DFT results

La$_2$Pt$_3$GeSi$_4$ [P$\bar{4}$m2] was studied in DFT-r2SCAN, where its field gradient Vzz (La) equals -5.07 ×10²¹ V/m², its field gradient's asymmetry (La) equals 0.33, its quadrupole coupling size (La) equals 25.2 MHz, its highest NQR line (La) equals 5.35 MHz, its field gradient Vzz (Ge) equals -15.5 ×10²¹ V/m² and its field gradient's asymmetry (Ge) equals 0.00. xilingolite (Pb$_3$Bi$_2$S$_6$) was studied in r²SCAN+rVV10, where its bulk modulus equals 51 GPa.